1. barium palladium aluminum oxide Ba7PdAl16O32 (space group P1): r2SCAN0 calculated band gap 4.00 eV